Compound	Method	Remark	Thermochemical threshold at 0 K [eV]
ion-pair process e⁻ + W(CO)₃ → [W(CO)₂]⁻ + [CO]⁺ + e⁻ (gas phase)	ωB97M-V//ωB97X-D3(BJ)	not checked against measurements; spin-contaminated	15.25
gas-phase ion-pair dissociation e⁻ + SrCl₂ → SrCl⁺ + Cl⁻ + e⁻	r2SCAN-D4//ωB97X-D3(BJ)	not checked against measurements	6.83
dissociative electron capture by gaseous WCl₄Br to give WCl₄⁻ and atomic bromine	B2GP-PLYP-D3(BJ)//ωB97X-D3(BJ)	not checked against measurements	0.23
dissociative electron capture by gaseous RuOI to give RuO⁻ and atomic iodine	r2SCAN-D4//ωB97X-D3(BJ)	not checked against measurements; a ground state's spin is unsure	1.36
gas-phase ion-pair dissociation e⁻ + CoH₂ → CoH⁺ + H⁻ + e⁻	B2GP-PLYP-D3(BJ)//ωB97X-D3(BJ)	not checked against measurements	9.84
ion-pair dissociation of gaseous Ga(OAc) into Ga⁺ and OAc⁻ by electron impact	B2GP-PLYP-D3(BJ)//ωB97X-D3(BJ)	not checked against measurements	7.50
the gas-phase dissociative electron attachment e⁻ + MoCp2(OH) → MoCp(OH) + Cp⁻	ωB97M-V//ωB97X-D3(BJ)	not checked against measurements	1.44
gas-phase ion-pair formation e⁻ + LaHEt2 → LaHEt⁺ + C2H5⁻ + e⁻	CCSD(T)//ωB97X-D3(BJ)	not checked against measurements	7.98